First-principles data

- BN (F-43m, cubic), C_B-C_B complex, charge +1, spin 1/2, about Cs symmetry, nucleus: B with 4 N at 1.55 to 1.60 Å, 2.56 Å from the atom with the most spin, mean of 2 alike: DFT-HSE06 CQ(¹¹B) 0.51 MHz, quadrupolar asymmetry parameter ηQ 0.19, site spin magnetisation (Voronoi-cell integration) 0.009 electrons, Ns↑ − Ns↓ in the atom's PAW sphere 0.001 electrons, site-projected net spin of p character (PAW sphere) 0.005 electrons